{"compound": "amorphous HfO2 surface bearing 6.7 OH groups per nm²", "system": "reaction O-H* + Hf(OtBu)4 → O-Hf(OtBu)3* + tBuOH (Hf(OtBu)4 = tetrakis(tert-butoxo)hafnium) at a full inhibitor layer of (dimethylamino)trimethylsilane (bound by SiMe3(NMe2) + H* → SiC3H9* + C2H7N; 2.5 per nm²), 1.19 nm² surface unit cell", "method": "r²SCAN+rVV10", "remark": "a surface atom is drawn up, over an unknown barrier; one patch of a glass that a learned potential made", "shorter reacting H-O distance at the transition state [angstrom]": 1.20, "longer of the two H-O distances involved in the reaction at the transition state [angstrom]": 1.23, "shorter reacting Hf-O distance at the transition state [angstrom]": 2.17, "longer of the two Hf-O distances involved in the reaction at the transition state [angstrom]": 2.18}
{"compound": "methylated amorphous SiO2 with 2.8 × 10¹⁴ Si-CH3/cm² and 1.4 × 10¹⁴ OH/cm² (SiOCH model)", "system": "reaction C-H* + RuO4 → C-(RuO4·H)* at a full inhibitor layer of methanesulfonic acid (bound by MeSO3H + OH* → CH3SO3* + H2O; 0.7 per nm²), 1.45 nm² surface unit cell", "method": "r²SCAN+rVV10", "remark": "one patch of a glass that a learned potential made; the slab may have a lower form", "reacting H–O bond distance at the saddle point [angstrom]": 1.13, "reacting O–C bond distance at the saddle point [angstrom]": 2.23, "reacting C–H bond distance at the saddle point [angstrom]": 1.47}
{"compound": "a-Si3N4 slab terminated by NH2 (4.3 nm⁻²) and NH (4.3 nm⁻²)", "system": "reaction [C8H17O3P]H* + RuO4 → [C8H17O3P]ORuO2(OH)* at a full inhibitor layer of octylphosphonic acid (bound by OctPO3H2 + NH2* → PC8H18O3* + NH3; 4.3 per nm²), less one molecule per cell,, 1.16 nm² surface unit cell", "method": "r²SCAN+rVV10", "remark": "an unconfirmed saddle; one patch of a glass that a learned potential made; the reference layer relaxed to a lower form; the slab has a lower form", "reacting H–O bond distance at the saddle point [angstrom]": 1.13, "reacting C–O bond distance at the saddle point [angstrom]": 2.51, "reacting C–H bond distance at the saddle point [angstrom]": 1.45}
{"compound": "bare Ru(0001)", "system": "reaction [C4H8S]H* + RuO4 → [C4H8S]ORuO2(OH)* at a full inhibitor layer of butanethiol (bound by BuSH → C4H9S* + ½ H2; 5.7 per nm²), 1.57 nm² cell", "method": "r²SCAN+rVV10", "reacting H–O bond distance at the saddle point [angstrom]": 1.01, "reacting C–O bond distance at the saddle point [angstrom]": 2.40, "reacting C–H bond distance at the saddle point [angstrom]": 1.75}